Calculated properties

Compound & Symmetry & Functional & Result \\
\hline
GaInGeF$_6$ & P3m1 & r2SCAN+rVV10 & 5s orbital population per In atom (occupied states) 1.8; normalized first moment of the occupied In 5s projected density of states about the VBM -0.75 eV; 5p orbital population per In atom (occupied states) 0.5; normalized first moment of the occupied In 5p projected density of states about the VBM -3.79 eV; 4s orbital population per Ga atom (occupied states) 0.4; normalized first moment of the occupied Ga 4s projected density of states about the VBM -8.05 eV \\
HgRb$_2$F$_4$ & I4/mmm & DFT-r2SCAN & conduction-band effective mass 0.64 m₀ \\